First-principles data

1. missing oxygen atom in amorphous In-Ga-Zn oxide with In, Ga and Zn in the atomic ratio 5:1:6, 162-atom cell, configuration 2: HSE06 (remark: a learned potential made the glass; not checked against measurements; the RPA puts such levels lower in energy; corrected for the glass's own relaxation) trap depth below E_C of the (+2/0) level, with the energetically preferred site taken for each charge -0.36 eV
2. gas-phase dissociation ZnMe(NEt2) → ZnMe + NEt2: PBE0-D3(BJ)//ωB97X-D3(BJ) (remark: not checked against measurements) bond dissociation energy (BDE) at 0 K 2.91 eV
3. adsorbed selenium atom on freestanding single-layer WSe₂ (2H phase) under a biaxial tensile strain of 2%: r2SCAN+rVV10 stable charge state at midgap Fermi level 0.00 e
4. second intermediate in the aqueous cleavage of the Si-N bond of Si(NHSiH3)2F-NHSiH3 (a cluster model of silicon nitride) by HF with acetic acid, 3 further explicit waters, etchant at 1 mol/L, its parts already together, associative path; at this point: adduct: B3LYP-D4/C-PCM length of the Si–N bond to the leaving group 1.737 Å
5. quartz (SiO₂) [P3₂21], complex formed by substitutional germanium on the silicon site and substitutional nitrogen on the oxygen site, charge -1, atom: Ge with 1 N at 1.72 Å and 3 O at 1.78 to 1.79 Å, part of the defect: HSE06 ΔSCF on r2SCAN geometries (remark: such values missed their lab check) ΔE_B(Ge 2p) relative to Ge_Si (q = 0) -2.36 eV
6. gas-phase fragmentation [CF₃OCH₃]⁻ (weakly associated fragments) → [CF₃]⁻ + OCH₃, parent molecule: methyl trifluoromethyl ether: ωB97M-V//ωB97X-D3(BJ) (remark: not checked against measurements) E_diss at 0 K 3.10 eV
7. non-crystalline Ga-Zn oxide of metal composition Ga:Zn = 1:2, Zn atom (bonded to 4 O; to 5 O without the defect; 2.23 Å from the defect) at an O vacancy (charge 0; the missing O was bonded to 1 Ga and 2 Zn; nearest metals Zn at 1.4 Å, Ga at 1.5 Å, Zn at 2.2 Å, Ga at 3.2 Å and Ga at 3.5 Å): HSE06 on r2SCAN geometries (remark: such values missed their lab check; a learned potential made the glass) ⁶⁷Zn quadrupole coupling C_Q (eQV_zz/h) 47.4 MHz
8. polar Pca2₁ phase of Hf₀.₅Zr₀.₅O₂ with 12.5 cat.% Ga and compensating vacancies on 3.12% of O sites, (111) thin film under +2% epitaxial strain, equal biaxial, one Hf₁₄Zr₁₄Ga₄O₆₂ SQS supercell, single-domain, Cartesian 1 along the longest lattice vector of the polar cell, 3 along +P with fluorite as the zero of polarization: LDA (remark: not checked against measurements; the polar phase is strongly distorted) d33,f (clamped film, out-of-plane) 1.78 pm/V
9. β-Si₃N₄(0001) with 6.0 OH/nm² and 6.0 NH/nm², MoF6 adsorbed, A = 1.50 nm², P = 10 Pa: transition-state theory on optB88-vdW//r2SCAN+rVV10 (remark: not checked against measurements; includes a surface proton's move; the slab has a lower form) log10 of the equilibrium fractional coverage by the intact molecule at 250 °C, ignoring reactions -7.4
10. Rh [Fm3̄m], Mg_Rh at the (111) intrinsic stacking fault: r2SCAN (remark: this method missed its lab check) Δγ per 1% of sites (dilute random solution estimate) -14.5 mJ/m²
11. Sn-substituted perovskite SrTiO₃ (4 Sn on Ti sites per 8 formula units), one stress-free quasi-random supercell, space group: P1, pseudocubic axes: a ≤ b ≤ c, single domain, temperature: 0 K, strain: fixed: LDA (remark: the same calculation in r2SCAN+rVV10 missed its lab check; the cell is polar, so this may be a frozen ferroelectric's response; omits the quantum motion that keeps real SrTiO3 non-polar) static relative permittivity ε_r (lowest principal value) 38.7, principal static dielectric constant ε_2 (ε_1 ≤ ε_2 ≤ ε_3) 49.7, maximum principal static relative permittivity 113
12. amorphous In-Ga-Zn oxide (In:Ga:Zn = 1:3:2), Zn atom (bonded to 3 O; to 4 O without the defect; 3.90 Å from the defect) at an O vacancy holding one H (charge +1; as H on metal; the missing O was bonded to 1 In, 1 Ga and 2 Zn; nearest metals Ga at 1.8 Å, Zn at 1.9 Å, In at 2.4 Å, Zn at 2.6 Å and Ga at 3.6 Å): r2SCAN (remark: such values missed their lab check; a learned potential made the glass) ⁶⁷Zn quadrupole coupling C_Q (eQV_zz/h) 53.5 MHz, EFG asymmetry parameter η 0.29
13. anatase cell of 8 TiO₂ units in which phosphorus replaces 2 of the titanium atoms and nitrogen replaces 2 of the oxygen atoms, stress-free P21 structure, lowest-energy arrangement identified, parent anatase axes, a ≤ b: r2SCAN+rVV10 (remark: not checked against measurements; includes local shifts around the defects) average polar shift of Ti in the a direction 0.018 Å, average b-axis polar displacement of titanium atoms 0.018 Å, avg. Ti polar shift ∥ c 0.000 Å, polarization estimated from nominal ionic charges 22.6 μC cm⁻²
14. gaseous PH2F, name: fluorophosphine: ωB97M-V//ωB97X-D3(BJ) ionisation energy (vertical) 10.63 eV
15. a-InGaZnO₄, Ga atom (bonded to 4 O; 3.97 Å from the defect) at interstitial H (charge +1; as a hydroxyl; nearest metals Zn at 2.2 Å, Zn at 2.4 Å, Zn at 2.7 Å, In at 2.7 Å and In at 2.9 Å): LAK on r2SCAN geometries (remark: such values missed their lab check; a learned potential made the glass) C_Q (e²qQ/h) of ⁷¹Ga 7.5 MHz
16. polar Pca2₁ phase of HfO₂ with 6.25 cat.% Bi and compensating vacancies on 1.56% of O sites, unstressed, disorder represented by a single Hf₃₀Bi₂O₆₃ quasirandom cell: r2SCAN tr(ε^S)/3 (static, relative) 22.8, ε_aa(0) at fixed strain, a being the long axis 20.3, static dielectric constant along b at fixed strain 24.0, low-frequency dielectric constant along [001], the polar axis, at constant strain 24.0
17. Si₂N₂O [Cmc2₁], substitutional zinc on the silicon site, charge +1, spin 3/2, about C1 symmetry, nucleus: N with 2 Si at 1.74 to 1.75 Å and 1 Zn at 1.92 Å, 3.02 Å from the atom with the most spin: HSE06 (remark: not fully relaxed) principal component of A(¹⁴N) with the smallest absolute value -3.59 MHz, ¹⁴N HFC principal value A_ii (second largest in magnitude) -4.00 MHz, principal ¹⁴N hyperfine coupling constant of largest magnitude 33.5 MHz, core-polarization correction to the ¹⁴N Fermi-contact hyperfine coupling -12.3 MHz
18. monoclinic (P21/c) Hf0.75Zr0.25O2 with Sr on 6.25% of the cation sites and compensating vacancies on 3.12% of the O sites, stress-free, one quasi-random Hf23Zr7Sr2O62 cell: r2SCAN (remark: not checked against measurements) pseudocubic lattice parameter, shortest axis 5.131 Å, middle pseudocubic lattice parameter 5.232 Å, largest pseudocubic lattice parameter 5.316 Å
19. CoCl* → Co* + Cl* on Co(0001): optB88-vdW//rev-vdW-DF2 (remark: the same calculation in rev-vdW-DF2 missed its lab check; the saddle has no imaginary mode on a rigid slab) E_a from the adsorbed reactant 0.18 eV
20. La-substituted Si site in an a-SiO₂ stack with TaN(001) electrodes on both sides and 4.0 more O per square nanometre, distance to the outermost electrode plane 3.7 Å, interface 1, in am-SiO₂, coordination 4 O, sheet density 8.0×10¹³ cm⁻²: LAK (remark: one site in one model; includes another atom's leaving its site) number of electrons transferred from the defect to the electrode (Bader) -0.39, Bader partial charge of La 2.28 e
21. first transition state in the aqueous cleavage of the Si-N bond of Si(NH2)3-N(SiH3)2 (a cluster model of silicon nitride) by HF2⁻ with NH4⁺, 3 further explicit waters, etchant at 1 mol/L, its parts already together, associative path; at this point: Si-F forms: ωB97M-V/SMD//B3LYP-D4 bond order (Wiberg) of the Si–N linkage to the departing fragment 0.78, intrinsic atomic orbital partial charge on the central silicon atom 1.74 e, leaving-nitrogen IAO charge -1.32 e, Wiberg bond index of the forming Si–F bond 0.12
22. fcc Rh(111) / Rh2Si-terminated MnP-type RhSi(101) junction, ordered bottom → top, 12:3 lateral supercell, strained ≤2.4%, close-packed directions in parallel: RPBE (remark: the same calculation in r2SCAN missed its lab check; an idealized interface) work of adhesion of RhSi on Rh 2.98 J/m²
23. removal of one chlorine atom from an isolated PHCl₂ molecule to leave PHCl: PBE0-D3(BJ)//ωB97X-D3(BJ) (remark: not checked against measurements) bond dissociation energy (BDE) at 0 K 3.31 eV
24. CNH_ads → NH_ads + C_ads on RhSi(011) (MnP prototype, Si surface termination, Miller indices for b < a < c): harmonic transition-state theory on r2SCAN+rVV10//rev-vdW-DF2 (remark: the same calculation in rev-vdW-DF2 missed its lab check on barriers; the barrier may be too low, as DFT didn't follow the whole path) log10 of the forward rate constant in s⁻¹ at 200 °C -12.6, log10 of the forward rate constant in s⁻¹ at 300 °C -8.1, log10 of the forward rate constant in s⁻¹ at 400 °C -4.9, base-10 logarithm of the per-site reverse rate constant in s⁻¹ at 300 °C and unit coverages 2.2
25. pristine (111) facet of Pt, ordered monolayer of the thiol C12H10S (R-SH → RS* + ½ H2, R = biphenyl-4-yl), Γ = 4.28 molecules nm⁻², 2/cell: BEEF-vdW on rev-vdW-DF2 geometries (remark: not checked against measurements) SAM formation energy per molecule vs the unfunctionalized surface and gas-phase precursor (negative if exothermic) -1.23 eV, surface work function prior to functionalisation 5.92 eV
26. gas-phase reaction InH2(vinyl) → InH + C2H4: PBE0-D3(BJ) imaginary frequency of the transition state (absolute value) 1218 1/cm, interatomic distance between indium and hydrogen in the transition state, for the bond that breaks 1.710 Å, interatomic distance between indium and carbon in the transition state, for the bond that breaks 2.385 Å, transition-state C-H bond length (bond being formed) 1.780 Å
27. gas-phase abstraction Ru(CH2CHCHCH2)(PhEt) + OH → Ru(cyclo[C(CHCH3)CHCHCHCHCH])(CH2CHCHCH2) + H2O, PhEt: ethylbenzene: ωB97X-D3(BJ) reaction entropy change ΔS at 298 K and a pressure of 1 bar 11.3 J/(mol K), zero-point vibrational energy contribution to the heat of reaction -3.5 kJ/mol
28. isolated Cu⁰–Xe⁰ atom pair, Φ = V/V_C, with V_C the bare-nucleus Coulomb repulsion, lowest electronic state found: scalar-relativistic r2SCAN (remark: not checked against measurements) screening function Φ(R = 0.7 Å) 0.0228, screening function Φ(R = 0.8 Å) 0.0157, screening function Φ(R = 0.9 Å) 0.0107, screening function Φ(R = 1 Å) 0.00728, screening function Φ(R = 1.1 Å) 0.00501, screening function Φ(R = 1.2 Å) 0.00349
29. ZB GaAs, complex formed by a vacant arsenic site and a vacant gallium site, charge +1, spin 1/2, about Cs symmetry, nucleus: As with 4 Ga at 2.45 to 2.47 Å, 4.06 Å from the atom with the most spin: HSE06 (remark: sensitive to the k-mesh; rough, as it's sensitive to the k-mesh) ⁷⁵As NQCC 11.3 MHz, EFG asymmetry parameter η 0.54
30. amorphous In-Ga-Zn-O (In:Ga:Zn = 1:2:1), H atom (neighbours Ga at 1.61 Å (which has 3 O); nearest O at 2.55 and 2.64 Å) at an O vacancy holding one H (charge 0; as H on metal; the missing O was bonded to 1 In and 2 Ga; nearest metals Ga at 1.9 Å, In at 2.6 Å, Ga at 2.7 Å, In at 3.0 Å and In at 3.6 Å): r2SCAN (remark: not checked against measurements; a learned potential made the glass; this form is never the stable one in HSE06) isotropic hyperfine coupling a_iso(¹H) 29.3 MHz, ¹H hyperfine interaction along the principal axis of weakest coupling 24.2 MHz, second-strongest principal hyperfine coupling to the hydrogen-1 nucleus 24.4 MHz, A_max(¹H) (hyperfine principal value of largest magnitude) 39.5 MHz
31. gaseous MoCl3(NEtMe), name: trichloro(ethylmethylamido)molybdenum: ωB97M-V without VV10//ωB97X-D3(BJ) dipole moment μ 5.65 D
32. Si-I, complex formed by carbon in an interstitial position and oxygen in an interstitial position, charge +1, spin 1/2, about Cs symmetry, nucleus: Si with 4 Si at 2.33 to 2.36 Å, 3.16 Å from the atom with the most spin, mean of 2 alike: DD-PBE0 on HSE06 geometries (remark: sensitive to the k-mesh) Voronoi atomic spin population ρ 0.039 electrons